Compound & Symmetry & System & Functional & COOH adsorption energy using the regularized-restored SCAN (r²SCAN) functional [eV] & HCOO adsorption energy using the regularized-restored SCAN (r²SCAN) functional [eV] & E_ads(COOH) − E_ads(HCOO) (r2SCAN) [eV] \\
\hline
Ag7Se6Sr2 & P-31m, #162 & (0001) surface plane, slab: large & r2SCAN & -0.56 & 0.33 & -0.89 \\
Ag6As2Sr & P4/mmm, #123 & (001) surface plane & r2SCAN & -0.89 & -1.94 & 1.050 \\